a-Ga-Zn-O (cation ratio Ga:Zn = 1:1), O atom (neighbours Ga at 1.86 Å (which has 4 O), Ga at 1.86 Å (4 O), Ga at 1.89 Å (4 O)), defect-free, melt-quenched sample 1, broadened by 1 eV, energy scale aligned to the experimental peak of ZnO | r2SCAN with a full core hole (remark: such values missed their lab check; a learned potential made the glass) | O K-edge absorption onset at a cross section of 0.25 Mb: 533.34 eV | normalized first moment of the O K-edge XAS spectrum over 528–548 eV: 539.00 eV | energy of the 1st of 3 peaks in the oxygen K-edge X-ray absorption spectrum: 535.1 eV | O K-edge XAS peak position (peak 2 of 3): 538.1 eV | O K-edge absorption peak energy (3rd of 3 peaks): 544.2 eV
amorphous multicomponent oxide with In, Ga and Zn cations in a mole ratio of 3:1:1, O atom (neighbours Zn at 1.91 Å (which has 4 O), Zn at 2.04 Å (5 O), In at 2.11 Å (5 O), In at 2.24 Å (6 O)), defect-free, melt-quenched sample 8, broadened by 1 eV, energy scale aligned to the experimental peak of ZnO | r2SCAN with a full core hole (remark: such values missed their lab check; a learned potential made the glass) | O K-edge absorption onset at a cross section of 0.25 Mb: 532.04 eV | normalized first moment of the O K-edge XAS spectrum over 528–548 eV: 538.62 eV | energy of the 1st of 3 peaks in the oxygen K-edge X-ray absorption spectrum: 533.9 eV | O K-edge XAS peak position (peak 2 of 3): 540.5 eV | O K-edge absorption peak energy (3rd of 3 peaks): 545.6 eV
amorphous multicomponent oxide with In, Ga and Zn cations in a mole ratio of 2:3:1, O atom (neighbours Ga at 1.88 Å (which has 4 O), Zn at 2.09 Å (4 O), In at 2.21 Å (5 O), Ga at 2.23 Å (5 O); 2.1 Å from the defect) at an O vacancy (charge +2; the missing O was bonded to 1 In and 2 Ga; nearest metals In at 2.0 Å, Ga at 2.3 Å, Ga at 2.5 Å, Ga at 3.5 Å and Ga at 3.7 Å), broadening = 1 eV, energy calibrated to expt. ZnO peak | LAK with a full core hole on r2SCAN geometries (remark: such values missed their lab check; a learned potential made the glass; includes a lasting rearrangement of the glass) | O K-edge absorption onset at a cross section of 0.25 Mb: 532.31 eV | normalized first moment of the O K-edge XAS spectrum over 528–548 eV: 538.22 eV | energy of the 1st of 2 peaks in the oxygen K-edge X-ray absorption spectrum: 533.7 eV | O K-edge XAS peak position (peak 2 of 2): 541.9 eV
a-In-Ga-O (cation ratio In:Ga = 2:1), O atom (neighbours In at 2.08 Å (which has 5 O), In at 2.15 Å (5 O), In at 2.24 Å (6 O)), defect-free, melt-quenched sample 4, broadened by 1 eV, energy scale aligned to the experimental peak of ZnO | LAK with a full core hole on r2SCAN geometries (remark: such values missed their lab check; a learned potential made the glass) | O K-edge absorption onset at a cross section of 0.25 Mb: 530.40 eV | normalized first moment of the O K-edge XAS spectrum over 528–548 eV: 537.82 eV | energy of the 1st of 3 peaks in the oxygen K-edge X-ray absorption spectrum: 532.0 eV | O K-edge XAS peak position (peak 2 of 3): 536.1 eV | O K-edge absorption peak energy (3rd of 3 peaks): 537.6 eV
amorphous In-Ga-Zn oxide (In:Ga:Zn = 10:1:1), O atom (neighbours Ga at 1.86 Å (which has 4 O), In at 2.03 Å (5 O), In at 2.10 Å (6 O)), defect-free, quenched sample 7, 1 eV broadening, energy scale calibrated to ZnO's measured peak | r2SCAN with half a core hole (remark: such values missed their lab check; a learned potential made the glass) | O K-edge absorption onset at a cross section of 0.25 Mb: 531.56 eV | normalized first moment of the O K-edge XAS spectrum over 528–548 eV: 538.83 eV | energy of the 1st of 2 peaks in the oxygen K-edge X-ray absorption spectrum: 534.2 eV | O K-edge XAS peak position (peak 2 of 2): 539.1 eV
a-Ga-Zn-O (cation ratio Ga:Zn = 5:1), O atom (neighbours Ga at 1.80 Å (which has 4 O), Ga at 1.92 Å (6 O), Zn at 1.95 Å (4 O)), defect-free, melt-quenched sample 7, broadened by 1 eV, energy scale aligned to the experimental peak of ZnO | LAK with a full core hole on r2SCAN geometries (remark: such values missed their lab check; a learned potential made the glass) | O K-edge absorption onset at a cross section of 0.25 Mb: 532.51 eV | normalized first moment of the O K-edge XAS spectrum over 528–548 eV: 539.02 eV | energy of the 1st of 3 peaks in the oxygen K-edge X-ray absorption spectrum: 535.5 eV | O K-edge XAS peak position (peak 2 of 3): 538.5 eV | O K-edge absorption peak energy (3rd of 3 peaks): 546.4 eV
amorphous multicomponent oxide with In, Ga and Zn cations in a mole ratio of 1:3:2, O atom (of a hydroxyl; neighbours In at 2.09 Å (which has 5 O), In at 2.16 Å (6 O); H at 0.986 Å; 0.99 Å from the defect) at interstitial H (charge +1; as a hydroxyl; nearest metals Ga at 2.4 Å, In at 2.5 Å, In at 2.5 Å, Zn at 2.7 Å and Ga at 2.9 Å), broadening = 1 eV, energy calibrated to expt. ZnO peak | LAK with a full core hole on r2SCAN geometries (remark: such values missed their lab check; a learned potential made the glass) | O K-edge absorption onset at a cross section of 0.25 Mb: 532.84 eV | normalized first moment of the O K-edge XAS spectrum over 528–548 eV: 539.36 eV | energy of the 1st of 4 peaks in the oxygen K-edge X-ray absorption spectrum: 533.9 eV | O K-edge XAS peak position (peak 2 of 4): 537.8 eV | O K-edge absorption peak energy (3rd of 4 peaks): 539.8 eV | oxygen K-edge absorption peak energy (4th of 4 peaks): 545.5 eV
amorphous In-Zn oxide (In:Zn = 5:1), O atom (neighbours Zn at 2.07 Å (which has 5 O), In at 2.08 Å (5 O), In at 2.10 Å (6 O), In at 2.20 Å (6 O)), defect-free, quenched sample 1, 1 eV broadening, energy scale calibrated to ZnO's measured peak | r2SCAN with a full core hole (remark: such values missed their lab check; a learned potential made the glass) | O K-edge absorption onset at a cross section of 0.25 Mb: 531.40 eV | normalized first moment of the O K-edge XAS spectrum over 528–548 eV: 538.79 eV | energy of the 1st of 2 peaks in the oxygen K-edge X-ray absorption spectrum: 533.0 eV | O K-edge XAS peak position (peak 2 of 2): 539.0 eV